Within HSE06, Pt in an interstitial position (Pt_i) in 4H-SiC (P63mc) (4H polytype, charge +1, spin 1/2, about C1 symmetry, nucleus: C with 3 Si at 1.79 to 2.17 Å and 1 Pt at 1.93 Å, with the most spin) is found to have a smallest-magnitude principal value of the ¹³C hyperfine tensor of 32.9 MHz, an intermediate-magnitude principal value of the ¹³C hyperfine tensor of 35.2 MHz, an A(¹³C) principal value (largest in magnitude) of 173 MHz and a core-polarization contribution to the ¹³C isotropic hyperfine coupling constant of -53.5 MHz. Within HSE06, substitutional In (In_C) in cubic diamond (C) (charge +1, spin 1, about C3v symmetry, nucleus: C with 4 C at 1.51 to 1.55 Å, 2.27 Å from the atom with the most spin, mean of 3 alike) is found to have a smallest-magnitude principal value of the ¹³C hyperfine tensor of 7.44 MHz, an intermediate-magnitude principal value of the ¹³C hyperfine tensor of 7.58 MHz, an A(¹³C) principal value (largest in magnitude) of 14.5 MHz and a core-polarization contribution to the ¹³C isotropic hyperfine coupling constant of -2.27 MHz.